Computed values

formula & space group & functional & remark & result \\
\hline
Fe$_4$CoGa$_5$ & P4/mmm & SevenNet-l3i5 (machine-learned potential) & - & G$_{Hill}$ 45.31 GPa; polycrystalline Young's modulus (Hill) 122.2 GPa; second-order elastic constant C$_{11}$ 156.1 GPa; second-order elastic constant C$_{12}$ 121.9 GPa; second-order elastic constant C$_{13}$ 123.5 GPa; second-order elastic constant C$_{33}$ 160.3 GPa \\
CoIr2Zn & P4mm & DFT (r2SCAN) & doubtful & G$_{Hill}$ 111.7 GPa; polycrystalline Young's modulus (Hill) 286.2 GPa; second-order elastic constant C$_{11}$ 418.8 GPa; second-order elastic constant C$_{12}$ 110.0 GPa; second-order elastic constant C$_{13}$ 182.6 GPa; second-order elastic constant C$_{33}$ 229.0 GPa \\
Na$_2$H$_4$InO$_4$Cl & P4/nmm & DFT (PBEsol) & - & G$_{Hill}$ 12.69 GPa; polycrystalline Young's modulus (Hill) 33.44 GPa; second-order elastic constant C$_{11}$ 43.14 GPa; second-order elastic constant C$_{12}$ 24.78 GPa; second-order elastic constant C$_{13}$ 25.37 GPa \\
Rb$_3$NbCO$_8$ & Cm & PET-MAD-S 1.6 (machine-learned potential) & - & G$_{Hill}$ 11.59 GPa; polycrystalline Young's modulus (Hill) 30.53 GPa; ν (Hill average) 0.317; polycrystalline P-wave velocity 3.463 km/s; transverse sound velocity v$_t$ of the polycrystalline aggregate 1.794 km/s; elastic-constant Debye temperature T$_D$ 230.9 K \\